Simulation summary

crystal; space group; case; theory; isomer shift against CaSnO3 or SnO2 (Sn) [mm/s]; quadrupole splitting (Sn) [mm/s]; field gradient Vzz (Sn) [×10²¹ V/m²]; field gradient's asymmetry (Sn)
LuNi5Sn; Pnma; 119Sn Mössbauer spectrum; r2SCAN; 1.41; 0.67; -7.24; 0.88
Rh₂SnAs; Pmn2₁; 119Sn nuclear gamma resonance (NGR) spectrum; r2SCAN; 1.71; 1.15; -12.1; 0.97
In3SnBi; C2/m; 119Sn Mössbauer spectrum; r2SCAN+rVV10; 2.48; 0.10; -1.08; 0.71
Mg₂SnS; R3̄m; 119Sn nuclear gamma resonance (NGR) spectrum; r2SCAN; 2.31; 2.74; -33.0; 0.00